Formula  Space group  System  Method  Remark  Result
F-covered Si(100)-p(2×1) with all dimers doubly occupied (one F per dimer Si)  -  C atom (in C4F5; bonded to 2 F and C; C-F 1.31 Å, C-C 1.33 Å) of reacted hexafluorobutadiene (split into C4F5 (on Si) and F (on Si)), adsorbed at an areal density of 0.85/nm²  HSE06 ΔSCF on r2SCAN+rVV10 geometries  not checked against measurements; other products may be lower  C 1s core-level shift with respect to C bound to 2 F and another C in gaseous C4F6 -1.24 eV
adsorbate-free Mo(110)  -  band of the in-plane vibration of H bonded to three Mo (mixed with the up-and-down vibration of H bonded to three Mo; the 3rd highest in wavenumber of 3 such; one mode per cell) at the reacting site after the step SiH2* → SiH* + H* (earlier: SiH4 dissociates at its bond to H, then the fragment gives H to the face), cell area 1.1 nm²  r2SCAN+rVV10  not checked against measurements; the product may have lower forms  infrared band strength per cell for out-of-plane polarisation 0.4 km/mol
bare monoclinic HfO2(-111)  -  F atom (bonded to C; one of 2 alike) of intact adsorbed CHF3, coverage 0.76 per nm²  r2SCAN ΔSCF on r2SCAN+rVV10 geometries  not checked against measurements  F 1s BE shift (reference: F attached to C in CHF3 vapor) -0.37 eV; initial-state term of ΔEB(F 1s) relative to F attached to C in CHF3 gas 0.81 eV; electronic relaxation part of the fluorine 1s XPS shift, referenced to F attached to C in CHF3 vapour -1.18 eV
one Se atom on suspended monolayer graphene with a mono-H-terminated V6 vacancy (6 terminated rim atoms)  -  -  RPBE-D3(0) on r2SCAN+rVV10 geometries  r2SCAN+rVV10 missed the one such barrier measured; partly strain, at r2SCAN+rVV10's lattice constant  E(TS) − E(sheet) − E(free atom) for passage through the sheet 0.07 eV
amorphous In-Ga oxide (In:Ga = 1:2)  -  O atom (bonded to 3 In and 1 Ga; 2.56 Å from the defect) at an O vacancy (charge +2; the missing O was bonded to 1 In and 2 Ga; nearest metals Ga at 1.8 Å, In at 2.1 Å, Ga at 2.6 Å, Ga at 3.2 Å and In at 3.3 Å)  LAK on r2SCAN geometries  such values missed their lab check; a learned potential made the glass; includes a lasting rearrangement of the glass  ¹⁷O QCC (C_Q) -3.65 MHz
amorphous Ga-Zn-O with Ga:Zn = 5:1  -  Ga atom (bonded to 6 O at 1.91 to 2.10 Å), quenched structure 3, no defects  LAK on r2SCAN geometries  such values missed their lab check; a learned potential made the glass  ⁷¹Ga C_Q 17.1 MHz
bare Al(111) substrate  -  ordered monolayer of the phosphonic acid C12H27O3P (R-PO(OH)2 → RPO3* + H2, R = dodecyl), grafting density 4.15 molecules/nm², 2 per simulation cell  optB88-vdW on rev-vdW-DF2 geometries  not checked against measurements; a thicker slab binds a little more weakly  monolayer formation energy per molecule from the uncoated substrate and the vapor (negative values favorable) -4.74 eV
HfZrO4  Pc  C on O's site, on the O site with 2 Hf + 2 Zr neighbours at a mean 2.19 Å, net spin 0 μB at charge +2 and 1 μB at charge +1, in a metastable form at charge +1  r2SCAN  it has rearranged away from the named sites; one charge is never the lowest (negative U); such energies were too low in their lab check  Franck-Condon photoionization energy for electron release from charge +1 1.91 eV